DFT results

TiNb2Si2 [P4/mbm], -2.25% biaxial strain in the (001) plane, other dimensions held / PET-OMat-S (machine-learned potential) / E(ε) − E(0): 21.53 meV/atom / ⟨σ∥⟩ (tension positive): -10.22 GPa
Fe2I5Br [Cm], on the lattice of Ir2I5Br / DFT-r2SCAN / largest local spin magnetic moment μ_spin: 3.842 μ_B
TiOsFeAl [F-43m], biaxial ε∥ = +2.4%, (001) plane / WC / DOS within ~0.2 eV of EF: 0.766 states/eV per atom / Fermi velocity averaged over the Fermi surface: 2.588 10⁵ m/s / degree of spin polarisation around EF: -70.61 % / largest local spin magnetic moment μ_spin: 1.018 μ_B
PtPd3Ni4 [I4/mmm], biaxial ε∥ = -1.5%, (001) plane / DFT-r2SCAN / magnetization M: 0.58 μB/atom
RuCo3GeSi3 [R3], -3% biaxial strain in (0001), no Poisson relaxation / AM05 (remark: doubtful: the smearing may have much effect on the result) / largest local spin magnetic moment μ_spin: 0.000 μ_B
Sr3Ca3Zn2 [Pmm2] / BEEF-vdW / theoretical E_gap: 0.00 eV
Ag3SO4F [P-43m] / DFT-r2SCAN / mh* (harmonic average over directions): 1.360 mₑ
Fe4B3 [C2/c], [001], [010] shear strain component = +4.5% / DFT-PBEsol / average nearest-neighbour interatomic distance: 1.948 Å / shortest bond length from B to its first coordination sphere: 1.797 Å / largest B–ligand distance in the first coordination shell: 2.374 Å
Mg2TeO5 [Cmcm] / PET-OMat-S (machine-learned potential) / lowest ω_opt(Γ) (< 0 if imaginary): 91.73 cm^-1
ScCo2Ga2 [I4/mmm], lattice fixed to that of YCo2Ga2 / DFT-r2SCAN / average nearest-neighbour interatomic distance: 2.489 Å / average nearest-neighbor distance at the 16-coordinate Sc site: 3.144 Å
V3Ni [Pm-3n], -3% uniaxial deformation along [111], cell otherwise fixed / DFT-r2SCAN / DOS within ~0.2 eV of EF: 1.333 states/eV per atom / E(ε) − E(0): 12.24 meV/atom / σ (uniaxial, tension positive): -10.59 GPa
MoSnS2Te2 [P-3m1] / rev-vdW-DF2 (remark: doubtful) / DOS within ~0.2 eV of EF: 0.621 states/eV per atom
Ta2TiSi2C5 [P3m1], under an applied pressure of 20 GPa / DFT-PBEsol / volume: 11.3 Å3/atom
Mn3PtPdNi7 [Pmmm], under an applied pressure of 6 GPa / DFT (LDA) / magnetization M: 1.04 μB/atom
Nb3Cr8Zn [P3m1] / HISS / theoretical E_gap: 0.00 eV
lutetium niobate [I4_1/amd] / SCAN / mh* (harmonic average over directions): 1.462 mₑ